DFT results

Compound & Case & Method & Remark & Result \\
\hline
Si vacancy with 3 N in place of 3 C beside it near the interface of SiO2 on the polar faces of 4H-SiC & d = 3.2 Å into 4H-SiC, interface 1: SiO2/Si-face 4H-SiC(0001) & hybrid DFT (HSE06) & one site in one model & net spin moment (charge state -1) 0.00 μB \\
Ga on Al's site near the interface of amorphous Al2O3 on amorphous InGa3Zn2O8 & 1.8 Å into the amorphous Al2O3 from interface 1, at a site bonded to 4 O & hybrid DFT (HSE06) & one site in one model & net spin moment (charge state 0) 0.00 μB; length of the Ga atom's shortest bond, to O (charge state 0) 1.851 Å; intrinsic atomic orbital (IAO) charge of the Ga atom (charge state 0) 1.19 e \\
an O vacancy with added N near the interface of orthorhombic Hf0.5Zr0.5O2(100) on amorphous SiO2 & 0.7 Å into the orthorhombic Hf0.5Zr0.5O2 from interface 1 & hybrid DFT (HSE06) & one site in one model; the defect moves or rebonds away from this site; its depth differs with its charge & net spin moment (charge state +5) 0.00 μB; length of the N atom's shortest bond, to O (charge state +5) 1.173 Å; intrinsic atomic orbital (IAO) charge of the N atom (charge state +5) 0.35 e \\
near-interfacial (V_O + N) defect in the a-Al2O3/bixbyite In2O3(001) heterostructure & 7.3 Å past interface 1 into the bixbyite In2O3 & hybrid DFT (HSE06) & one site in one model; the defect moves or rebonds away from this site & net spin moment (charge state +5) 0.00 μB; length of the N atom's shortest bond, to O (charge state +5) 1.227 Å; intrinsic atomic orbital (IAO) charge of the N atom (charge state +5) 0.37 e \\
H_i close to the Si(001)–HfO2 boundary & 0.2 Å into the Si from interface 1, the upper (001) face of Si against HfO2, bonded to 1 O at charge +1, bonded to 2 Hf at charge -1 & hybrid DFT (HSE06) & one site in one model; its rebonding leaves an atom further out short of a bond & net spin moment (charge state 0) 1 μB; length of the H atom's shortest bond, to Si (charge state 0) 1.535 Å; intrinsic atomic orbital (IAO) charge of the H atom (charge state 0) -0.13 e; largest Hirshfeld spin of one atom, on Si (charge state 0) 0.43 μB \\
O vacancy with 2 N in place of 2 O beside it near the interface of amorphous SiO2 on β-Ga2O3(-201) & 1.0 Å on the β-Ga2O3 side of interface 1 & hybrid DFT (HSE06) & one site in one model & net spin moment (charge state -2) 0.00 μB \\
vacancy–substitutional complex V_Se–Ni_W in a freestanding 2H-WSe2 sheet & - & hybrid DFT (HSE06) & such sites, shapes and spins missed their lab check & net spin moment (charge -1) 1 μB; distance from the Ni atom to its nearest neighbour, Se (charge -1) 2.30 Å; Bader charge of the Ni atom (charge -1) 0.36 e; distance from the Ni atom to its nearest neighbour, Se (charge -2) 2.42 Å; Bader charge of the Ni atom (charge -2) 0.51 e \\
In interstitial near the amorphous Al2O3/amorphous InGaZn4O7 interface & 4.7 Å into the amorphous InGaZn4O7 from interface 2, bonded to 5 O at charge +3 & hybrid DFT (HSE06) & one site in one model; the defect moves or rebonds away from this site & net spin moment (charge state +3) 0.00 μB; length of the In atom's shortest bond, to O (charge state +3) 1.999 Å; intrinsic atomic orbital (IAO) charge of the In atom (charge state +3) 1.13 e \\
a regular Si-Si bond with added 2 H near the interface of SiO2 on relaxed Si0.5Ge0.5(001) & 0.7 Å into the Si0.5Ge0.5 from interface 2 & hybrid DFT (HSE06) & one site in one model & net spin moment (charge state +1) 1 μB; largest Hirshfeld spin of one atom, on Si (charge state +1) 0.55 μB \\
interstitial W inside the layer in free-standing monolayer 2H-MoS2 & - & hybrid DFT (HSE06) & the same atoms are lower as another defect; such sites, shapes and spins missed their lab check & net spin moment (charge +1) 1 μB; distance from the W atom to its nearest neighbour, Mo (charge +1) 2.21 Å; Bader charge of the W atom (charge +1) 1.14 e; net spin moment (charge 0) 0.0 μB; distance from the W atom to its nearest neighbour, Mo (charge 0) 2.22 Å; Bader charge of the W atom (charge 0) 1.16 e \\
near-interface Cu_In plus H in an a-HfO2/a-In2O3 stack & d_int = 3.2 Å (in a-In2O3, from interface #1) & hybrid DFT (HSE06) & one site in one model; its depth differs with its charge & net spin moment (charge state +1) 0.00 μB \\
one B atom on free-standing monolayer 1H-WS2 with two S vacancies, one in each face and as close as they can be & where it lands & HSE06-D3(BJ) on r²SCAN+rVV10 geometries & - & net spin moment 1 μB; theoretical gap between the filled and empty levels at Γ (in a periodic sheet of 79 atoms) 0.75 eV \\
V_Ga-H complex near the interface of Al2O3 on GaN(0001) & 3.4 Å inside GaN from interface 1, Al2O3/GaN on the (0001) Ga face & hybrid DFT (HSE06) & one site in one model; the defect moves or rebonds away from this site & net spin moment (charge state +2) 0.00 μB; length of the H atom's shortest bond, to N (charge state +2) 1.054 Å; intrinsic atomic orbital (IAO) charge of the H atom (charge state +2) 0.29 e \\
missing oxygen atom with 2 added hydrogen atoms near the Si(001)/Si4O5N2 interface & depth in Si = 0.6 Å, relative to interface 2 & hybrid DFT (HSE06) & one site in one model & net spin moment (charge state +1) 1 μB; largest Hirshfeld spin of one atom, on Si (charge state +1) 0.31 μB \\
S_O near the a-HfO2/monolayer MoS2 interface & a-HfO2 side, 6.0 Å from interface 1, site with 3 Hf nearest neighbors & HSE06+D3(BJ) & one site in one model & net spin moment (charge state 0) 0.00 μB; length of the S atom's shortest bond, to Hf (charge state 0) 2.439 Å; intrinsic atomic orbital (IAO) charge of the S atom (charge state 0) -0.41 e \\
an As dangling bond (backed by two Ga and one Al) with Se in place of the As near the interface of Al2O3 on As-terminated GaAs(001) & 1.0 Å into the GaAs from interface 2, the lower As-terminated (001) face of GaAs against Al2O3 & hybrid DFT (HSE06) & one site in one model & net spin moment (charge state 0) 0.00 μB; length of the Se atom's shortest bond, to Ga (charge state 0) 2.402 Å; intrinsic atomic orbital (IAO) charge of the Se atom (charge state 0) -0.27 e \\